DFT results

crystal	symmetry	case	theory	net spin moment [μB/atom]
LaNi2S4	#88	-	r²SCAN	0.14
Fe3PdPt	#107	-	PBEsol	1.72
AuEu2Ge	#225	+2.25% shear deformation between [001] and [110]	PBEsol	3.35
CrPt6Al	P4/mmm	-	PBEsol	0.31